Calculated properties

Within DFT (r2SCAN), the (10-10) surface of α-MnTe in P63/mmc is found to have a surface energy per unit area of 0.44 J/m^2.
Within DFT (r2SCAN), the (113) surface of Sm2CoGa8 in P4/mmm (no spin) is found to have a surface energy per unit area of 1.09 J/m^2.
the Mg5P8 (021) surface in C2/m was studied in DFT (r2SCAN), where its surface energy per unit area equals 0.78 J/m^2.
Within DFT (r2SCAN), the (110) surface of Fe5Co24 in I-43m is found to have a surface energy per unit area of 2.42 J/m^2.
the chalcopyrite cadmium tin arsenide (312) surface was studied in r2SCAN+rVV10, where its surface energy per unit area equals 0.79 J/m^2.
The (100) surface of RhAg8 in I4/mmm was studied in DFT (r2SCAN), where its surface energy per unit area equals 1.12 J/m^2.
Within DFT (r2SCAN), the TiW7 (100) surface in P4/mmm is found to have a surface energy per unit area of 3.38 J/m^2.
the PZT 50/50 (110) surface in I4mm was studied in DFT (r2SCAN), where its surface energy per unit area equals 0.90 J/m^2.